Simulation summary

Compound, System, Functional, Remark, Result
"surface reaction Si(CH₃)₂* → SiCH₃* + CH₃* on η2 CuAl(001) (Al/Cu termination, b < c < a setting)", -, rev-vdW-DF2, this method missed its lab check, activation energy from the adsorbed reactant 0.79 eV
Ir(Me-amd)(CO)₂* -> Ir(CH₃NC(CH₃)NCH₂)(CO)₂* + H* on Ir(111) with 5.6×10¹⁴ CO cm⁻² preadsorbed, "1.61 nm² cell, Me-amd: N,N'-dimethylacetamidinate", rev-vdW-DF2, this method missed its lab check on clean surfaces' barriers, activation energy from the adsorbed reactant 0.88 eV
the reaction AlH2(acac)* → AlH(acac)* + H* on Al/Ru-terminated RuAl(110), acac: acetylacetonate, RPBE//rev-vdW-DF2, the top lies below the separated reactants or products, activation energy from the adsorbed reactant 0.10 eV; transition-state energy relative to the gas-phase reactant -2.78 eV
HCHO* → HCO* + H* on Rh(111) at a MeCp precoverage of 1.9 nm⁻², 1.57 nm² surface supercell, rev-vdW-DF2, this method missed its lab check on clean surfaces' barriers, activation energy from the adsorbed reactant 0.06 eV; reverse activation energy relative to the separately adsorbed products 0.63 eV
SiBr₂CH₃* → SiBrCH₃* + Br* on the Si/Ti-terminated C54-TiSi₂(131) surface (lattice parameters a < b < c), -, r²SCAN+rVV10//rev-vdW-DF2, the same calculation in rev-vdW-DF2 missed its lab check, activation energy from the adsorbed reactant 0.04 eV
the reaction SiH(CH3)3* → SiH(CH3)2* + CH3* on Ru(0001) precovered with 5.9 Cl per nm², 1.02 nm² cell, r²SCAN+rVV10//rev-vdW-DF2, "the same calculation in rev-vdW-DF2 missed its lab check on clean surfaces' barriers; the barrier may be too high, as the path starts above the reactants' lowest state; only an estimate, as no saddle converged", activation energy from the adsorbed reactant 0.59 eV
CH₂CCHCCH₂* dissociation to CH₂CCHCCH* and H* on NiSi(010) with mixed Ni/Si termination (indexed with b < a < c), -, RPBE//rev-vdW-DF2, "the barrier may be too low, as DFT didn't follow the whole path", activation energy from the adsorbed reactant 1.32 eV
the reaction CH3CNCH* → CH2CNCH* + H* on Co/Si-terminated CoSi2(110), -, RPBE//rev-vdW-DF2, -, activation energy from the adsorbed reactant 0.92 eV
reaction MoO2(acac)2* → MoO2(CH3C(O)CHC(CH2)O)(acac)* + H* on Mo(321) precovered with 5.4 Si per nm², "1.67 nm² cell, acac: acetylacetonate", rev-vdW-DF2, this method missed its lab check on clean surfaces' barriers, activation energy from the adsorbed reactant 0.66 eV; transition-state energy relative to the gas-phase reactant -3.35 eV
reaction HMe-amd* → Me-amd* + H* on Co(0001), "HMe-amd: N,N'-dimethylacetamidine, Me-amd: N,N'-dimethylacetamidinate", r²SCAN+rVV10//rev-vdW-DF2, the same calculation in rev-vdW-DF2 missed its lab check, activation energy from the adsorbed reactant 0.66 eV; transition-state energy relative to the gas-phase reactant -1.11 eV
"dissociation of adsorbed MoO₂Br₂ into adsorbed MoOBr₂ and O on H-covered, Si-terminated tetragonal MoSi₂(112) (7.3 H nm⁻²)", 1.24 nm² surface supercell, optB88-vdW//rev-vdW-DF2, "the same calculation in rev-vdW-DF2 missed its lab check on clean surfaces' barriers; the surface itself rearranges; the layer rearranges into a higher form than its reference, and a lower one may exist", "activation energy from the adsorbed reactant 0.62 eV; transition-state energy relative to the gas-phase reactant -2.30 eV; coverage-induced shift of the transition-state energy from its clean-surface value, both relative to the gas phase 0.44 eV"
reaction Al(iPr-amd)(CH3)2* → Al(CH3)2* + iPr-amd* on Al/Cu-terminated θ-CuAl2(101), "iPr-amd: N,N'-diisopropylacetamidinate", r²SCAN+rVV10//rev-vdW-DF2, the same calculation in rev-vdW-DF2 missed its lab check, activation energy from the adsorbed reactant 0.16 eV; transition-state energy relative to the gas-phase reactant -0.99 eV
the reaction CNH2* → CNH* + H* on Al-terminated D023-ZrAl3(110), -, RPBE//rev-vdW-DF2, -, activation energy from the adsorbed reactant 1.40 eV
the reaction Al(iPr-amd)(CH3)2* → Al(iPr-amd)(CH3)* + CH3* on Al-terminated Ni2Al3(10-11), "iPr-amd: N,N'-diisopropylacetamidinate", RPBE//rev-vdW-DF2, "the barrier may be too low, as DFT didn't follow the whole path; the barrier may be far too high, as the path may not begin at the reactant's lowest pose; the reactant is unbound in this method, so this means little", activation energy from the adsorbed reactant 0.22 eV
surface reaction SiClI(ads) → SiCl(ads) + I(ads) on ScSi(010) with mixed Sc/Si termination (c < a < b), -, r²SCAN+rVV10//rev-vdW-DF2, the same calculation in rev-vdW-DF2 missed its lab check, activation energy from the adsorbed reactant 0.28 eV
the reaction SiF2N(CH3)2* → SiFN(CH3)2* + F* on Si-terminated Mo5Si3(110), -, r²SCAN+rVV10//rev-vdW-DF2, the same calculation in rev-vdW-DF2 missed its lab check, activation energy from the adsorbed reactant 0.94 eV
cyclo[CH(SiH₃)CHCHCHCH]* → cyclo[CH(SiH₂)CHCHCHCH]* + H* on Si/Ti-terminated Ti₅Si₃(0001), -, RPBE//rev-vdW-DF2, the program warned about an electronic state; it probably has a faster way to split, activation energy from the adsorbed reactant 0.56 eV; transition-state energy relative to the gas-phase reactant -1.08 eV
the reaction Hf(NH3)F3* → Hf(NH2)F3* + H* on Hf/N-terminated HfN(100), -, optB88-vdW//rev-vdW-DF2, "the same calculation in rev-vdW-DF2 missed its lab check; the barrier may be too low, as DFT didn't follow the whole path", activation energy from the adsorbed reactant 0.11 eV
TiBr₃–Br bond-breaking step TiBr₄* → TiBr₃* + Br* on Al-terminated Al₃Ti(110) with 3.6 CH₃CH(CH₂)CH₃ nm⁻² preadsorbed, 1.4 nm² surface supercell, rev-vdW-DF2, "this method missed its lab check on clean surfaces' barriers; the program warned about an electronic state; an adsorbed state may be short-lived; the layer rearranges into a higher form than its reference, and a lower one may exist", activation energy from the adsorbed reactant 1.04 eV
reaction Ni(tmeda)(CH3)Cl* → Ni(tmeda)Cl* + CH3* on Ni(111), tmeda: tetramethylethylenediamine, optB88-vdW//rev-vdW-DF2, "the same calculation in rev-vdW-DF2 missed its lab check; the barrier may be far too high, as the path may not begin at the reactant's lowest pose; the saddle is mainly another motion than the bond's breaking; further bonds break past the saddle", activation energy from the adsorbed reactant 0.65 eV